[r²SCAN] Ta₂Ba₃O₈ in R-3m: calculated band gap E_g = 5.2 eV
[PBEsol] Sc₃LaO₆ in R-3: calculated band gap E_g = 3.9 eV